Calculated properties

derived from HSE06, and from the Bethe-Salpeter equation (on r2SCAN's bands, from G0W0's gap), with any spin-orbit correction predicts that In2Sc4O9 (space group P-3c1, no. 165) has a first bright exciton energy with spin-orbit correction of 5.63 eV.

HSE predicts that Sn5O6 (space group P21/c, no. 14) has a calculated Eg (direct) of 2.25 eV.